First-principles data

SrP2O6 (C2/c); r2SCAN meta-GGA; electron effective mass m* 0.52 mₑ
Sc5Rh6Cu (Immm); r2SCAN meta-GGA; volume 15.8 A^3/atom
C12H18Cl4N2 (P-1); r2SCAN meta-GGA; non-SOC r2SCAN band gap 3.71 eV
Y8RhGa2 (C2/m); r2SCAN meta-GGA; volume 26.9 A^3/atom
YZnAl (Pnma); r2SCAN meta-GGA; Y local moment 0.11 μB
AgClF (C2/c); r2SCAN meta-GGA; hole effective mass along [010] 0.40 mₑ; effective hole mass along a direction 7° from the a axis 0.48 mₑ; hole effective mass at 7 degrees from the direction perpendicular to the ab plane 5.3 mₑ
Mo3SeBr7 (P3m1); r²SCAN+U+rVV10; mean Bader charge on molybdenum atoms 1.46 e; mean Bader charge on selenium atoms -0.67 e; mean Bader charge on bromine atoms -0.53 e
La3Pt2Si4 (C2/m); r2SCAN meta-GGA; mean Bader charge on lanthanum atoms 1.61 e; mean Bader charge on platinum atoms -1.80 e; mean Bader charge on silicon atoms -0.31 e
ZrPd2Pt5 (I4/mmm); r2SCAN meta-GGA; density of states at the Fermi level 1.07 per eV per atom
LaCuZn11 (C2/m); r2SCAN meta-GGA; Drude plasma frequency 5.25 eV; root-mean-square Fermi velocity 8.34 ×10⁵ m/s; interconnect figure of merit ρλ 15.9 ×10⁻¹⁶ Ω m²; smallest principal plasma frequency 4.43 eV; ħω_p (max) 6.41 eV; ρλ product along the best axis 11.6 ×10⁻¹⁶ Ω m²
Li3Cu2F7 (Cmc21); HSE06 hybrid DFT; theoretical lowest direct bandgap 4.61 eV
MnPtAl (P63/mmc); r2SCAN meta-GGA; Mn 3d projected DOS at the Fermi level (states/eV per Mn atom) 0.27; Pt 5d projected DOS at the Fermi level (states/eV per Pt atom) 0.17; Al 3p projected DOS at the Fermi level (states/eV per Al atom) 0.30
CuAu-type NbIr; r2SCAN meta-GGA; formation energy per atom -0.59 eV per atom
NaTlCdF6 (P4_2nm); r²SCAN + spin-orbit coupling; spin splitting of the valence band 6 meV; conduction band spin-splitting energy 0.00 meV
RbCuCoCl4 (P2_1/m); HSE06 hybrid DFT; highest Co on-site moment magnitude within atom-centered spheres 2.57 μB
RbLuMo2O8 (P-3m1); r2SCAN meta-GGA; energy separation between the two highest valence bands 0.00 eV
Y2Rh2Ir3B4 (Fmmm); r2SCAN meta-GGA; compression modulus 219 GPa
BaPt3Au2 (P6/mmm); r2SCAN meta-GGA; G 54.3 GPa; modulus of elasticity 144 GPa; Poisson ratio (ν) 0.33; density ρ 15.2 g/cm³; K 137 GPa; universal anisotropic index 0.07
RhAuSn2 (P-3m1); r2SCAN meta-GGA; Rh–Sn nearest-neighbor distance 2.69 Å; Rh–Au nearest-neighbor distance 2.76 Å
C16H13BrN2O4S (P-1); r²SCAN+rVV10; per-atom electron population of the occupied N(2p) states 3.4; occupied N 2p band centre relative to the VBM -5.38 eV; per-atom electron population of the occupied S(3p) states 3.7; occupied S 3p band centre relative to the VBM -4.11 eV; per-atom electron population of the occupied Br(4p) states 5.0; occupied Br 4p band centre relative to the VBM -2.71 eV
Mg14ZnFeO16 (Pmmm); r²SCAN+U shifted to the HSE06 gap; zero-frequency electronic refractive index 1.76; electronic part of the relative permittivity (εel) 3.11; real refractive index (589 nm) 1.79; long-wavelength birefringence 0.013; optical birefringence at 589 nm 0.015; Abbe no. 48
Y6NiSb2 (P-62m); r²SCAN+rVV10; magnetic moment 0.49 μB per atom
ZrAu6In (C2/m); r2SCAN meta-GGA; spectral reflectance R(λ) at 450 nm 59 %; spectral reflectance R(λ) at 550 nm 61 %; spectral reflectance R(λ) at 633 nm 65 %; spectral reflectance R(λ) at 650 nm 66 %
Ra3Sc2S6 (I4/mmm); r²SCAN+rVV10 shifted to the HSE06 gap; theoretical E_onset − Eg 0.92 eV; lowest photon energy with direct absorption coefficient α_dir ≥ 10 μm⁻¹ 3.28 eV; direct contribution to the absorption coefficient at 589 nm 0.00 per μm; limiting efficiency of a 0.5-micrometre-thick solar cell based on the direct absorption spectrum 4.6 %
CsAuBr2F (I4/mmm); r²SCAN+rVV10; formation energy per atom -1.28 eV per atom
Y2AlF9 (P-3m1); r2SCAN meta-GGA; density of states effective mass for electrons 0.65 mₑ; effective density of states in the conduction band at 300 K 1.3e+19 per cm³; CB1–CB2 separation 0.75 eV; effective mass of holes 5.0 mₑ; hole DOS mass mdh 18 mₑ; effective density of states in the valence band at 300 K 2e+21 per cm³
Na4InSbO6 (C2); HSE06 hybrid DFT; theoretical lowest direct bandgap 4.19 eV; theoretical band gap in the presence of spin-orbit coupling 4.10 eV; theoretical min. direct gap (incl. SOC) 4.19 eV
ScMgAgAu (F-43m); r2SCAN meta-GGA; dip position in the reflection spectrum 390 nm; reflectance R(λ_dip) 34 %
C13H17NO4 (P-1); r²SCAN+rVV10; energy separation between the two highest valence bands 0.16 eV
Sc3ZrN4 (Cmmm); r2SCAN meta-GGA; dip position in the reflection spectrum 650 nm; reflectance R(λ_dip) 1 %
Sr2ZnRuO6 (C2/m); r2SCAN meta-GGA; theoretical band gap of the insulating spin channel 1.26 eV
Ba3AlSn3 (C2/m); r2SCAN meta-GGA (remark: metallic, and in good metals electrons carry most of the heat); K/G 1.58; longitudinal sound velocity 3.28 km/s; transverse sound velocity 1.92 km/s; Debye velocity 2.13 km/s; Debye temperature θD 192 K; κph,min 0.36 W/(m K)